La2IrGa2 in C2/m was studied in r2SCAN meta-GGA, where its Ga–Ga nearest-neighbor distance equals 2.49 angstrom, its closest Ir–Ga contact distance equals 2.54 angstrom and its closest La–Ir contact distance equals 2.94 angstrom.